Simulation summary

At the PBEsol on HSE06 geometries level, C_O in bixbyite In2O3 (charge +3, spin 1/2, about C1 symmetry, nucleus: In with 6 O at 2.13 to 2.20 Å, 6.4 Å from the atom with the most spin) (remark: this charge is never the stable one) shows an e²Qq/h of ¹¹⁵In of -114 MHz and a site spin magnetisation (Voronoi-cell integration) of 0.005 electrons.